Calculated properties

At the level of a mean-field microkinetic model on r²SCAN+rVV10//rev-vdW-DF2 (worse than guessing on published processes), thermal ALD of W on W(110) from WOF4, then H2 (doses: 10 Pa for 2 s then 100 Pa for 10 s, with 5 s purges) (remark: this model missed its lab check; saturation is unsure, as dense layers rebuild the surface; no growth of W; that may be false, as this functional puts deposition too far uphill) shows a net W growth per cycle at 100 °C of 0.00 atoms/nm², a net W growth per cycle at 300 °C of 0.00 atoms/nm² and a net W growth per cycle at 400 °C of 0.00 atoms/nm².